DFT results

r²SCAN run on cubic FeZrF6 in Fm-3m, No. 225, Bi_{Zr}, 1 of 4 replaced (remark: doubtful: the cells may differ in a second way, such as a distortion that only some of them made, so their differences needn't come from the stated change) finished: atomic volume change ΔΩ/Ω0 = -7.099 %
vdW-DF2 run on monoclinic Nb10AgAu in C2/m, No. 12 finished: electronic density of states near the Fermi level (within about 0.4 eV) = 0.966 states/eV per atom
SOGGA run on trigonal Zr6CN2 (10-10) surface in P-31m, No. 162, thickness t = 14.7 Å finished: electronic density of states near the Fermi level (within about 0.2 eV) = 0.965 states/eV per atom
LDA run on Ga4P3Sb in Amm2, Bi substituting for Sb, 1 in 4 (remark: doubtful: it includes the strain energy of another functional's geometry) finished: energy of substitution = 0.6 eV
r²SCAN run on monoclinic K4LiCuAsSb in Cm, No. 8 finished: incompressibility = 19 GPa
r2SCAN+SOC run on tetragonal La4Sc (101) surface in I4/mmm, No. 139, thickness t = 7.2 Å finished: electronic density of states near the Fermi level (within about 0.2 eV) = 1.637 states/eV per atom
HSE run on Pd2Au7CuSn6 in Pm, Ag substituting for Au (site 6 of 7), 1 in 14 finished: electronic density of states near the Fermi level (within about 0.4 eV) = 0.290 states/eV per atom
BLYP run on tetragonal MgLa3Y2 (101) surface in P4/mmm, No. 123, thickness t = 10.6 Å finished: work function Φ = 1.9 eV
rVV10 run on trigonal ordered Ga0.75Al0.25Se in P3m1, No. 156 finished: E_form = -0.6 eV per atom
GGA-PBEsol run on tetragonal V2MoO6 (100) surface in P4_2/mnm, No. 136, thickness t = 4.7 Å finished: surface energy σ = 1.2 J/m^2
HSE run on tetragonal BaSr2Sc2O6 in I4/mmm, No. 139, Sr_{i}^{0}, 33-atom supercell, referenced to the pure elements (remark: doubtful: it includes the strain energy of another functional's geometry) finished: formation energy E_f = 5.3 eV
r²SCAN run on orthorhombic Ca2SiS4 (calcium thiosilicate) in Fddd, No. 70 finished: volume = 24 Å³/atom
r²SCAN run on tetragonal Ba2MgAl7 in P-4m2, No. 115, Pb_{Mg}, 1 of 4 replaced finished: electronic density of states near the Fermi level (within about 0.4 eV) = 0.266 states/eV per atom
GGA-PBEsol run on VMnAl2 in F-43m, (110) surface, 16.6 Å film finished: maximum spin magnetic moment on a single atom = 1.786 μB
r²SCAN run on geikielite (magnesium titanium trioxide), (10-11) facet, thickness t = 8.3 Å finished: E_vac − E_CBM = 2.7 eV
HSE run on BaSrNi2O6 in P-6m2 finished: E_form = -1.7 eV per atom
LDA run on orthorhombic Na5InO4 (100) surface in Pmmn, No. 59, thickness t = 11.0 Å (remark: doubtful: it includes the strain energy of another functional's geometry) finished: surface energy σ = 0.9 J/m^2
r2SCAN+rVV10 run on ε-InSe in P-6m2, Cr substituting for In (site 1 of 2), 25% Cr (remark: doubtful: the moment doesn't fit the electron count, so bands are partly filled on this k-mesh) finished: net spin magnetic moment per cell = 3.51 μB, maximum spin magnetic moment on a single atom = 3.329 μB
r²SCAN run on trigonal MgZrPd in P31m, No. 157, v_{Pd}^{0} (6-fold site), 27-atom supercell, referenced to the pure elements finished: formation energy E_f = 1.3 eV
optB88-vdW run on monoclinic NbWGe2Si2 (100) surface in C2/m, No. 12, thickness t = 4.1 Å (remark: doubtful: it includes the strain energy of another functional's geometry) finished: surface energy σ = 1.5 J/m^2
GGA-PBEsol run on PtB in I4/mmm, (100) surface, 7.6 Å film finished: work function Φ = 5.2 eV
rVV10 run on triclinic HgVO3 in P-1, No. 2, sheet, 2-layer finished: E_vac − E_CBM = 5.8 eV
GGA-PBEsol run on Li2BaCd2SiGe in C2/m finished: volume = 22 Å³/atom
HSE12s run on tetragonal LaPdGeP in P4/nmm, No. 129 finished: theoretical electronic band gap = 0.0 eV